First-principles data

compound; space group; case; theory; density of states within about 0.2 eV of the Fermi level [states/eV per atom]
Mo3Co2NiSi3(11-20); P3m1, #156; 7.6 Å film; MS-B86bl; 0.712
Zr6MoRh(100); I4/mmm, #139; 9.3 Å film; r²SCAN+D3(BJ)-ATM; 1.089
Ti2Ga5(100); P4/mbm, #127; 4.5 Å film; r²SCAN+SOC; 1.144
YTe2; P4/nmm; -; r²SCAN+SOC; 0.166
Sc5Pd4Al; P4/mmm; (110) surface, 9.3 Å film; N12; 0.695
RuPt5; P4/mmm, #123; -; HSEsol; 1.029
RuO2; C2/m; (100) surface, 13.8 Å film; r²SCAN; 0.556
AgCu6; Immm, #71; -; LDA (VWN); 0.279